{"formula": "periclase (MgO)", "case": "nearest-neighbor Na_Mg–N_O pair, charge +1, spin 1/2, about Cs symmetry, nucleus: Mg with 5 O at 1.92 to 2.17 Å and 1 N at 1.96 Å, 1.96 Å from the atom with the most spin", "xc": "HSE06", "remark": "this charge is never the stable one", "quadrupole coupling eQVzz/h of ²⁵Mg [MHz]": 12.5, "field-gradient asymmetry η": 0.57, "net spin on the atom (in its Voronoi cell) [electrons]": -0.003, "net s spin on the atom (in its PAW sphere) [electrons]": -0.001, "net p spin on the atom (in its PAW sphere) [electrons]": -0.002, "net d spin on the atom (in its PAW sphere) [electrons]": -0.001}
{"formula": "alpha-Al2O3", "sg": "No. 167", "case": "nearest-neighbor Zn_Al–Mg_Al pair, charge -1, spin 1/2, about C1 symmetry, nucleus: Mg with 6 O at 1.93 to 2.09 Å, part of the defect, 1.98 Å from the atom with the most spin", "xc": "DD-PBE0 on HSE06 geometries", "remark": "HSE06, which gave the structure, may spread the hole too far; the sign means little, as η is near 1", "quadrupole coupling eQVzz/h of ²⁵Mg [MHz]": 4.45}